Calculated properties

GaNiO$_{3}$ in P6$_{3}$/mmc, #194 (-0.5% biaxial strain parallel to (11$\bar{2}$0)) was studied in DFT (LDA), where its magnetization M equals 0.20 Bohr magnetons per atom. Within PBE0, YKO$_{2}$ in P6$_{3}$/mmc, #194 is found to have a calculated direct band gap of 6.452 eV. Cd3ZnS3Te in Pm was studied in hybrid DFT (HSE06), where its calculated electronic band gap equals 1.69 eV. Within DFT (r2SCAN), In4AlPAs4 in Imm2 (+3% uniaxial strain along [100], other dimensions held) is found to have a strain energy of 8.148 meV per atom and an axial stress under uniaxial loading (tensile positive) of 3.175 GPa. RhCoZr$_{2}$ in P4/mmm, #123 was studied in PBEsol+SOC, where its N(E) within ~0.2 eV of E$_{F}$ equals 1.062 states/eV per atom, its maximum atom-resolved spin moment equals 1.001 μ_B and its maximum absolute local orbital moment equals 0.064 μ_B. Within DFT (r2SCAN), ordered Si$_{0.5}$Ge$_{0.25}$Sn$_{0.25}$ in Fmm2, #42 is found to have a longest Sn bond length in the first coordination shell of 2.626 Å. PbZnCu$_{2}$S$_{4}$ in I$\bar{4}$2m, #121 was studied in DFT (PBEsol), where its elastic stiffness constant C$_{33}$ equals 91.69 GPa, its elastic stiffness constant C$_{44}$ equals 34.06 GPa, its Poisson's ratio (Hill) equals 0.348, its polycrystalline P-wave velocity equals 4.411 km/s, its S-wave velocity of the polycrystalline material equals 2.127 km/s and its Debye characteristic temperature from elastic data equals 261.5 K. BiAg$_{3}$K$_{3}$P in R3m, #160 was studied in r2SCAN+D3(BJ)-ATM+SOC, where its volume equals 28.5 Å^3/atom. Within optPBE-vdW, BaCsBr$_{3}$ in Pnma, #62 is found to have a formation energy per atom of -2.39 eV atom⁻¹. Within hybrid DFT (HSE06), Ni2TaPO7 in Cm (remark: not the ground state) is found to have a maximum atom-resolved spin moment of 1.766 μ_B. Within rVV10, MnTiTe$_{4}$ in P$\bar{3}$m1, #164 (shear strain of +0.75% between the [11$\bar{2}$0] and [0001] directions) is found to have a lowest Γ-point phonon frequency excluding acoustic modes (imaginary reported as negative) of 23.87 cm⁻¹. Cu$_{3}$Cr in Pm$\bar{3}$m, #221 was studied in rMGGAC (remark: not the ground state), where its magnetization M equals 1.11 Bohr magnetons per atom.